Computed values

- Sr$_2$ZrTiO$_6$ (space group P4/m): TPSS (remark: doubtful: it includes the strain energy of another functional's geometry) mixing enthalpy with respect to P4/mbm SrTiO$_3$ and P4/mbm SrZrO$_3$ 23.35 meV atom⁻¹
- ZrSiC$_2$ (space group P6$_3$mc), (11$\bar{2}$0) surface plane, 6.7 Å thick: DFT (PBEsol) electron affinity 2.81 eV
- BiSbTe$_3$ (space group P2/m), atomically thin sheet, layer count 2: PBE0@PBE computed electronic band gap 1.17 eV
- gamma TiAl, (1 1 0) surface plane, 10.0 Å thick: r2SCAN meta-GGA WF 4.10 eV
- NiCu$_2$ (space group Immm), neutral vacant Cu site (Va$_{\mathrm{Cu}}$), Cu-rich limit, 27-atom supercell: SevenNet-0 (machine-learned potential) formation enthalpy 0.98 eV
- 4H-SiC, neutral C interstitial (C$_{\mathrm{i}}$), simulation box of 72 atoms: r2SCAN meta-GGA maximum displacement of a host atom from its unrelaxed position 0.674 angstrom
- Hg2Zn3S4Se (space group Imm2), (010) surface, 4.0 Å film: r²SCAN+D4 computed E$_g$ (direct) 1.837 eV
- HfZr$_2$TiN$_4$ (space group P2/m), neutral vacant N site (Va$_{\mathrm{N}}$) (next to 1 Hf, 2 Ti and 3 Zr), 32-atom supercell, elemental reference states: r2SCAN meta-GGA formation enthalpy 3.21 eV